At the r2SCAN+rVV10 level, CoCp2 adsorbed on bare GaN(10-10) (not dissociated, surface concentration 1.01E14 cm-2) (remark: partly dissociated, with a bond stretched by over 18%) shows a d_min(Co_ads-Ga_surf) of 2.38 Å, a d_min(Co_ads-N_surf) of 2.02 Å, a d_min(C_ads-Ga_surf) of 2.00 Å, a d_min(C_ads-N_surf) of 1.52 Å, a largest Δd(Co-C) on adsorption of 2.082 Å and a maximum change in C–C bond length upon adsorption of 0.149 Å.